crystal & symmetry & system & theory & remark & result & lab value \\
\hline
Zn3Ga2Si3N8 & Cmm2 & Sb_Zn (4-fold site), substituted fraction x = 1/6 & r²SCAN & - & lattice parameter a 6.199 angstrom; cell parameter along the b axis 6.220 angstrom; cell length c 9.230 angstrom; average of the 4 shortest interatomic distances from the doping site 2.373 angstrom; ΔV/V (per-atom volumes) 3.743 % & - \\
LaAg8Te6 & R-3 & Au substituting for Ag (7-fold site), 1 in 16 & r2SCAN+rVV10 & - & density of states within about 0.4 eV of the Fermi energy 0.369 states/eV per atom & - \\
Cd4Se3Te & Amm2 & Sb substituting for Te, 1 in 4 & GGA-PBEsol & - & substitution energy E_sub 1.57 eV & - \\
BaPbTa2O6 & Cmmm & S_O (6-fold site), substituted fraction x = 1/18 & vdW-DF2 & - & density of states within about 0.4 eV of the Fermi energy 0.396 states/eV per atom & - \\
ordered PdNiSn0.5Ge0.5 & P-1 & - & r²SCAN & - & formation enthalpy -0.34 eV atom⁻¹ & - \\
NiRh2Al3 & P-3m1 & V_Al^0 (8-fold site), 36-atom simulation cell & r²SCAN & - & mean radial displacement of the defect's first coordination shell (positive outward) -0.002 angstrom; maximum displacement of a host atom from its unrelaxed position 0.038 angstrom & - \\
delta-Cr(001) surface & - & t_film = 12.9 Å & r²SCAN & - & surface energy γ 3.83 J m⁻² & Cr (bcc, Im-3m): mean surface energy = 2.2 J/m² \\
SrHfO3 & Cmcm & - & r²SCAN & - & lattice parameter a 8.130 angstrom; cell parameter along the b axis 8.225 angstrom; cell length c 8.184 angstrom & - \\
LaNiGa & P63/mmc & - & HSEsol & - & calculated band gap Eg 0.00 eV & - \\
ordered Cd0.625Hg0.375Se0.75Te0.25 & P1 & V_Se^0 (site 1 of 6), 32-atom cell, chemical potentials of the pure elements & vdW-DF-C09 & doubtful: it includes the strain energy of another functional's geometry & E_f 2.23 eV & - \\
Ca4SmB3O10 & Cm & - & mBEEF & - & largest local spin magnetic moment μ_spin 4.984 Bohr magnetons & - \\
La5Pd5Zn2 & C2/m & Pd_Zn^0, 36-atom cell, chemical potentials of the pure elements & PET-MAD-S 1.6 (machine-learned potential) & - & E_f -0.72 eV & - \\
Cu2InSeS2 & Cc & - & r²SCAN & - & density of states within about 0.4 eV of the Fermi energy 0.474 states/eV per atom & - \\
HfZrBi & I4mm & - & HLE17 & - & calculated band gap Eg 0.00 eV & - \\
BaScAuS3 & Cmcm & neutral Au-on-S antisite (3-fold site), 36-atom cell & HSE & - & calculated largest energy gap near the Fermi level 1.953 eV; calculated ε(lowest unoccupied) − ε(highest occupied) 0.000 eV & - \\
LaAu3Al3 & - & film, in (100) orientation,, thickness t ≈ 9 Å (ordered-cell indices), In substitution at the outermost Al sites & HSE & - & calculated band gap Eg 0.00 eV & - \\